DFT results

C2H13NO12Se2U (P-1); r2SCAN+rVV10; elastic modulus c24 2.3 GPa; elastic modulus c25 -0.9 GPa; elastic modulus c26 1.4 GPa; elastic modulus c34 6.2 GPa; elastic modulus c35 1.5 GPa; elastic modulus c36 0.2 GPa
monoclinic RuIrTe4 (No. 10); DFT (r2SCAN); elastic modulus c46 2.0 GPa
triclinic Nb2VMo8 (No. 1); DFT (r2SCAN); elastic modulus c24 0.1 GPa; elastic modulus c25 24.5 GPa; elastic modulus c26 15.7 GPa; elastic modulus c34 0.2 GPa; elastic modulus c35 -24.5 GPa; elastic modulus c36 -15.9 GPa
CrPd4Au (C2/m); DFT (r2SCAN); elastic modulus c44 40.3 GPa; elastic modulus c55 48.0 GPa; elastic modulus c66 51.4 GPa; elastic modulus c15 23.2 GPa; elastic modulus c25 -28.4 GPa; elastic modulus c35 1.2 GPa
half-Heusler MnRhSb; DFT (r2SCAN); elastic modulus c11 164 GPa; elastic modulus c12 100 GPa; elastic modulus c44 40.2 GPa
monoclinic MoP4O12 (No. 15); r2SCAN+U; elastic modulus c11 52.7 GPa; elastic modulus c12 27.5 GPa; elastic modulus c13 17.7 GPa; elastic modulus c22 81.0 GPa; elastic modulus c23 55.6 GPa; elastic modulus c33 101 GPa
PdCrF6 (R-3); r2SCAN+U; elastic modulus c15 6.8 GPa
C18H14N4O6Zn (P-1); r2SCAN+rVV10; elastic modulus c11 20.7 GPa; elastic modulus c12 16.3 GPa; elastic modulus c13 10.5 GPa; elastic modulus c22 31.2 GPa; elastic modulus c23 23.3 GPa; elastic modulus c33 61.9 GPa
RbSO4F (P-1); DFT (r2SCAN); elastic modulus c24 2.3 GPa; elastic modulus c25 3.3 GPa; elastic modulus c26 3.6 GPa; elastic modulus c34 0.8 GPa; elastic modulus c35 3.4 GPa; elastic modulus c36 0.0 GPa
triclinic C8H18Cu3N12O6S2 (No. 2); r2SCAN+rVV10; elastic modulus c44 6.9 GPa; elastic modulus c55 6.6 GPa; elastic modulus c66 5.7 GPa; elastic modulus c14 1.1 GPa; elastic modulus c15 1.7 GPa; elastic modulus c16 1.4 GPa
monoclinic Mn2Se3 (No. 12); DFT (r2SCAN); elastic modulus c44 24.0 GPa; elastic modulus c55 27.3 GPa; elastic modulus c66 31.7 GPa; elastic modulus c15 -2.0 GPa; elastic modulus c25 6.8 GPa; elastic modulus c35 0.4 GPa
hexagonal LaY2Al6 (No. 191); DFT (r2SCAN); elastic modulus c11 173 GPa; elastic modulus c12 35.0 GPa; elastic modulus c13 48.8 GPa; elastic modulus c33 74.2 GPa; elastic modulus c44 74.6 GPa